DFT results

crystal	case	method	atoms-in-molecules (AIM) charge of one tin atom 4.1 Å from the defect's center [e]	atoms-in-molecules (AIM) charge of one oxygen atom 4.3 Å from the defect's center [e]
tetragonal tin monoxide	fluorine replacing oxygen paired with hydrogen in an interstitial position, net charge +2 e	r2SCAN meta-GGA	1.28	-1.31